SnGe2Sb6S3Te9 (Cm) | LDA (remark: doubtful: it includes the strain energy of another functional's geometry) | alloy formation enthalpy from the R3m parent compounds GeSb2STe3 and SnSb2STe3 0.387 meV/atom